{"formula": "GaAs", "case": "Rh in an interstitial position, charge -1, atom: As with 4 Ga at 2.40 to 2.55 Å and 1 Rh at 2.47 Å, 2.5 Å from the defect", "xc": "HSE06 ΔSCF on r2SCAN geometries", "remark": "such values missed their lab check; one k-point can split like atoms by about 0.3 eV", "core-level As 3d binding-energy shift (relative to the perfect crystal) [eV]": -0.60}
{"formula": "cleavage of the Si–O bond by aqueous HF₂⁻ in the Si(OSiH₃)(OH)₂-OSiH₃ cluster model of SiO₂", "case": "1 further explicit water, etchant at 1 mol/L, associative path", "xc": "PBE0-D3(BJ)/SMD//B3LYP-D4", "remark": "this method missed its lab check; with so few waters the separated reactants lie too high, so the etchant seems too reactive", "Gibbs energy of the reactant complex relative to the separated reactants (25 °C) [kJ/mol]": 5.0, "Gibbs energy of the first transition state relative to the separated reactants (Si-F forms, 25 °C) [kJ/mol]": 47.8, "Gibbs energy of the intermediate relative to the separated reactants (adduct, 25 °C) [kJ/mol]": 33.5, "Gibbs energy of the second transition state relative to the separated reactants (Si-O breaks and H transfer, 25 °C) [kJ/mol]": 42.0, "Gibbs energy of the product complex relative to the separated reactants (25 °C) [kJ/mol]": 11.7}